| Compound | Symmetry | Case | Functional | Remark | Result |
|---|---|---|---|---|---|
| SrNiCu2 | R-3m | (11-20) surface, 6.2 Å film | DFT (r2SCAN) | - | surface energy per unit area 1.2 J m⁻² |
| La3Pd | Cmcm | - | DFT (r2SCAN) | - | DOS within ~0.4 eV of EF 1.279 states/eV per atom |
| Cs2NaFeH6 | P-3m1 | (11-20) surface, 9.2 Å film | HSEsol | - | theoretical electronic band gap 2.1 eV |
| HfPdSi2 | Pmc21 | (010) surface, 13.9 Å film | r²SCAN+rVV10+SOC | doubtful: it includes the strain energy of another functional's geometry | surface energy per unit area 2.8 J m⁻² |
| Ag2Cu7 | Immm | (110) surface, 6.3 Å film | DFT (r2SCAN) | - | surface energy per unit area 1.3 J m⁻² |
| Ta2WMo2 | Fmm2 | (010) surface, 4.6 Å film | optB88-vdW | doubtful: it includes the strain energy of another functional's geometry | surface energy per unit area 2.8 J m⁻² |
| LiIn2BiSeS | Imm2 | - | DFT (r2SCAN) | - | arithmetic mean of the Voigt and Reuss shear moduli 15.73 GPa; VRH-averaged elastic modulus E 41.05 GPa; energy relative to the composition-weighted average of LiIn2BiSe2 and LiIn2BiS2 in their I-4m2 forms 1.868 meV/atom; ν (Hill average) 0.304; polycrystalline longitudinal sound velocity 3.228 km s⁻¹; shear sound speed (polycrystalline) 1.712 km s⁻¹ |
| MnFeAl2 | Fm-3m | neutral Al vacancy, 32-atom cell | DFT (r2SCAN) | - | DOS within ~0.4 eV of EF 0.522 states/eV per atom; spin polarization near the Fermi level -38.86 %; maximum atom-resolved spin moment 3.431 μ_B |
| Y5Ir4Pd | P4/mmm | neutral Ir antisite on the Pd site (IrPd), 40-atom cell, from the pure elements | PET-MAD-S 1.6 (machine-learned potential) | - | formation energy E_f 0.2 eV |
| RhPtPd2Ga2 | - | (110) film, about 7 Å thick (on the ordered crystal's own axes), with Al for the outermost Ga | DFT (PBEsol) | - | work function 4.7 eV |
| wurtz-kesterite Li2CoSnS4 | - | Sb replacing Co (SbCo), 1 in 4 | DFT (r2SCAN) | - | net spin magnetic moment per cell 8 μ_B; maximum atom-resolved spin moment 2.373 μ_B |
| ScNiAlN | P4/nmm | (100) surface, 9.9 Å film | DFT-LDA | - | theoretical electronic band gap 0.0 eV |
| ZrNi5Al4 | P4/mmm | (110) surface, 6.1 Å film | DFT (r2SCAN) | - | DOS within ~0.2 eV of EF 0.536 states/eV per atom |
| V5S8 | C2/m | Ag substituting for V (site 3 of 3), 1 in 10 | hybrid DFT (HSE06) | doubtful: it includes the strain energy of another functional's geometry | substitutional energy 2.8 eV |
| ScCuZrSe4 | Imma | Ti replacing Sc (TiSc), 1 in 4 | PET-OMat-S (machine-learned potential) | - | substitutional energy 1.4 eV |
| CaRhP | P213 | - | DFT (r2SCAN) | - | a 6.167 angstrom |
| Sr2TeH2 | C2/m | - | DD-RSH-CAM | - | theoretical electronic band gap 2.7 eV |
| La5Sn3Cl | P63/mcm | neutral vacancy on the Sn sublattice (VSn), 36-atom cell, from the pure elements | DFT (PBEsol) | - | formation energy E_f 3.0 eV |
| Ca5Mg4Y | P4/mmm | (110) surface, 5.5 Å film | hybrid DFT (HSE06) | - | work function 2.8 eV |
| MoCr4 | I4/m | (100) surface, 12.9 Å film | MS0 | - | DOS within ~0.2 eV of EF 0.738 states/eV per atom |
| NbVO5 | Pmn21 | - | DSH | - | theoretical electronic band gap 4.4 eV |
| MgCu2Se2 | R-3m | - | DFT (PBEsol) | - | arithmetic mean of the Voigt and Reuss shear moduli 30.71 GPa; VRH-averaged elastic modulus E 81.30 GPa; elastic stiffness coefficient c11 115.6 GPa; elastic stiffness coefficient c12 56.36 GPa; elastic stiffness coefficient c13 44.60 GPa |
| Ca2MnSbO6 | P21/m | Zn replacing Mn (ZnMn), 1 in 4 | DFT (r2SCAN) | not the ground state | a 5.424 angstrom; lattice constant b 7.709 angstrom; lattice parameter c 5.555 angstrom; ⟨d⟩ from the doped site to its 4 NNs 2.082 angstrom; ΔV_atom/V_atom -1.105 % |
| Sr2RuCoO6 | C2/m | - | DFT (PBEsol) | - | DOS within ~0.4 eV of EF 0.567 states/eV per atom; spin polarization near the Fermi level 8.02 %; maximum atom-resolved spin moment 1.287 μ_B |
| TaW3S7Se | Cm | - | GFN1-xTB (tight binding) | - | DOS within ~0.4 eV of EF 0.397 states/eV per atom |
| Pd5Se4 | P21/c | - | DFT (PBEsol) | - | DOS within ~0.4 eV of EF 0.433 states/eV per atom |
| ScBiO3 | R-3 | neutral vacancy on the Bi sublattice (VBi), 30-atom cell | hybrid DFT (HSE06) | - | theoretical E_LUMO − E_HOMO 0.000 eV |
| RbKScSbTe4 | P2/m | - | DFT (r2SCAN) | - | incompressibility 31 GPa |
| PtNb2Te6 | C2/m | Mo replacing Nb (MoNb), 1 in 10 | DFT (r2SCAN) | doubtful: it includes the strain energy of another functional's geometry | substitutional energy 1.2 eV |
| FeF2 | - | (001) film, about 10 Å thick | DFT-LDA | not the ground state | electron affinity 5.1 eV |
| Zr3Ta3Al2C4 | P3m1 | Zn replacing Al (ZnAl) (next to 6 Al, 3 Ta and 3 Zr), 1 in 6 | r²SCAN+SOC | - | DOS within ~0.4 eV of EF 0.316 states/eV per atom |
| ordered Rb0.5K0.5N2 | C2/m | - | DFT (r2SCAN) | - | a 7.738 angstrom; lattice constant b 4.496 angstrom; lattice parameter c 7.757 angstrom; volumetric mass density 2.558 g/cm³; mean NN distance 1.703 angstrom; lattice angle β of the conventional cell 119.7 ° |